Computed values

crystal; functional; remark; result
amorphous SiMgOxNy (Si:Mg = 93:7, O:N = 55:45); r²SCAN+rVV10; a learned potential made the glass; "density 2.768 g/cm³; Young's modulus 160 GPa; mean coordination of the cations 4.09; mean bond length 1.724 Å; formation energy -2.02 eV/atom"
amorphous Si55H45 at 1.691 g/cm³; r²SCAN+rVV10; a learned potential made the glass; "Young's modulus 41.7 GPa; mean coordination 3.99; mean bond length 2.353 Å; formation energy 0.160 eV/atom; pressure 0.056 GPa"